Calculated properties

DFT (r2SCAN) predicts that MgY4S5 in I4/m, tetragonal has a reflectance (450 nm) of 28 %, a reflectance (550 nm) of 61 %, a reflectance (633 nm) of 70 % and a reflectance (650 nm) of 72 %. DFT (r2SCAN) gives tricopper silicide in Pm-3n, cubic a reflectance (450 nm) of 62 %, a reflectance (550 nm) of 67 %, a reflectance (633 nm) of 66 % and a reflectance (650 nm) of 66 %. DFT (r2SCAN) gives In3IrMg3 in P63/mmc, hexagonal a reflectance (450 nm) of 63 %, a reflectance (550 nm) of 62 %, a reflectance (633 nm) of 65 % and a reflectance (650 nm) of 65 %. DFT (r2SCAN) predicts that Ga2AgSc in Cmcm, orthorhombic has a reflectance (450 nm) of 52 %, a reflectance (550 nm) of 56 %, a reflectance (633 nm) of 56 % and a reflectance (650 nm) of 56 %. r2SCAN+rVV10 predicts that Bi2HfSr in R-3m, rhombohedral has a reflectance (450 nm) of 39 %, a reflectance (550 nm) of 33 %, a reflectance (633 nm) of 42 % and a reflectance (650 nm) of 46 %. DFT (r2SCAN) gives Rh2RuSc4 in R-3m, rhombohedral a reflectance (450 nm) of 43 %, a reflectance (550 nm) of 41 %, a reflectance (633 nm) of 53 % and a reflectance (650 nm) of 56 %. DFT (r2SCAN) gives Pb3InY2 in Cmmm, orthorhombic a reflectance (450 nm) of 61 %, a reflectance (550 nm) of 59 %, a reflectance (633 nm) of 61 % and a reflectance (650 nm) of 62 %. DFT (r2SCAN) gives NiPtZnAl in F-43m a reflectance (450 nm) of 50 %, a reflectance (550 nm) of 42 %, a reflectance (633 nm) of 56 % and a reflectance (650 nm) of 57 %.